Simulation summary

Q: What does r2SCAN+rVV10 give for H2O adsorbed on zinc-blende ZnS(110), with one H2S for each top Zn, a third of them split into SH and H (coverage 0.82 per nm², intact) (remark: not checked against measurements; the surface is metastable, as it has a lower form)?
A: The adsorption energy (negative if bound) is -0.51 eV.

Q: What does GGA-PBEsol give for monoclinic (P21/c) Hf0.5Zr0.5O2 with Ti on 25% of the cation sites (stress-free, one quasi-random Hf12Zr12Ti8O64 cell) (remark: not checked against measurements)?
A: The energy relative to the polar Pca21 phase is -75.9 meV per formula unit.